Calculated properties

We ran DD-RSH-CAM on Cu at an interstitial site in α-GeTe and found that its (+/0) level relative to the valence band maximum is 0.56 eV and its (+/0) level's depth below the conduction band minimum is 0.00 eV. When a Cl atom occupying an O lattice site in scheelite-type CaSeO4 is calculated with r²SCAN with HSE06 band edges, the (+/0) level relative to the valence band maximum is 3.03 eV, the (+/0) level's depth below the conduction band minimum is 2.75 eV, the (0/−) level relative to the valence band maximum is 3.35 eV and the (0/−) level's depth below the conduction band minimum is 2.43 eV.